Calculated properties

r²SCAN predicts that MgHfPtZn (P4₂/mmc) has a density of 11.31 g/cc and a mean nearest-neighbour distance of 2.806 Å.
r²SCAN predicts that Lu₂TiNbO₇ (Cm) has a density of 6.144 g/cc, a mean nearest-neighbour distance of 1.946 Å, a lattice parameter a of 6.602 Å, a b of 9.405 Å, a cell parameter along the c axis of 5.335 Å and a ∠(a, c) of the conventional cell of 100.5 deg.
r²SCAN gives Ta6NiPt (Pm-3) a density of 16.60 g/cc, a mean nearest-neighbour distance of 2.625 Å, a lattice parameter a of 5.117 Å and an average distance from the Ta site to its 14 nearest neighbors of 2.973 Å.
r²SCAN gives SrPbO3 (Imma) a density of 7.629 g/cc, a mean nearest-neighbour distance of 2.235 Å, a lattice parameter a of 5.934 Å, a b of 8.394 Å, a cell parameter along the c axis of 5.993 Å and an average distance from the Pb site to its 6 nearest neighbors of 2.173 Å. When SrPbO3 (orthorhombic distorted perovskite, Pnma) is measured, the density is 7.79 g/cm³.
rVV10 predicts that Sn₄S₇Te (P3m1) has a density of 4.684 g/cc, a mean nearest-neighbour distance of 2.704 Å, a lattice parameter a of 3.720 Å, a cell parameter along the c axis of 24.45 Å and an average distance from the Sn site to its 6 nearest neighbors of 2.829 Å.
r2SCAN+rVV10 predicts that GeMoSe₃Te (Pm) has a density of 6.229 g/cc, a mean nearest-neighbour distance of 2.538 Å, a lattice parameter a of 6.314 Å, a b of 3.418 Å, a cell parameter along the c axis of 6.689 Å and a ∠(a, c) of the conventional cell of 100.1 deg.
PBEsol predicts that RbKGeF₆ (P312) has a density of 3.006 g/cc, a mean nearest-neighbour distance of 2.021 Å, a lattice parameter a of 6.110 Å, a cell parameter along the c axis of 5.317 Å and an average distance from the K site to its 6 nearest neighbors of 2.583 Å.
HSE06 predicts that NaInGeS₄ (I4̄) has a density of 2.975 g/cc, a mean nearest-neighbour distance of 2.329 Å, a lattice parameter a of 6.357 Å, a cell parameter along the c axis of 9.356 Å and an average distance from the Na site to its 4 nearest neighbors of 2.760 Å.
HSE06 predicts that AuAlS₂ (I4̄2d) has a density of 5.738 g/cc, a mean nearest-neighbour distance of 2.327 Å, a lattice parameter a of 5.615 Å, a cell parameter along the c axis of 10.58 Å and an average distance from the Au site to its 4 nearest neighbors of 2.522 Å.
PBEsol predicts that InAlSb₂ (P3m1) has a density of 5.018 g/cc, a mean nearest-neighbour distance of 2.721 Å, a lattice parameter a of 4.471 Å, a cell parameter along the c axis of 14.73 Å and an average distance from the Sb site to its 4 nearest neighbors of 2.747 Å.
r²SCAN predicts that CoNi5Te8 (F-43m) has a density of 7.601 g/cc, a mean nearest-neighbour distance of 2.475 Å, a lattice parameter a of 10.63 Å and an average distance from the Te site to its 4 nearest neighbors of 2.545 Å.
HSE06 gives CsRbNa₂SeS (Pmm2) a density of 3.353 g/cc and a mean nearest-neighbour distance of 3.097 Å.
PBEsol gives Pt₂CuAgGa₄ (Pm) a density of 11.09 g/cc, a mean nearest-neighbour distance of 2.511 Å, a lattice parameter a of 5.801 Å, a b of 3.418 Å, a cell parameter along the c axis of 6.346 Å and a ∠(a, c) of the conventional cell of 90.88 deg.
r2SCAN+D3(BJ) gives Zr₂VS₂Se₄ (P3m1) a density of 4.945 g/cc, a mean nearest-neighbour distance of 2.588 Å, a lattice parameter a of 3.642 Å, a cell parameter along the c axis of 17.94 Å and an average distance from the V site to its 6 nearest neighbors of 2.546 Å.
r²SCAN predicts that Mn2P (P63/mmc) has a density of 6.936 g/cc, a mean nearest-neighbour distance of 2.191 Å, a lattice parameter a of 2.838 Å, a cell parameter along the c axis of 9.669 Å and an average distance from the P site to its 6 nearest neighbors of 2.191 Å. In experiments on Mn2P (phase not stated), the density is 6.32 g/cm³ (hexagonal).
r²SCAN gives Zr3Pt2Si4 (C2/m) a density of 8.555 g/cc, a mean nearest-neighbour distance of 2.499 Å, a lattice parameter a of 9.939 Å, a b of 4.045 Å, a cell parameter along the c axis of 7.960 Å and a ∠(a, c) of the conventional cell of 109.7 deg.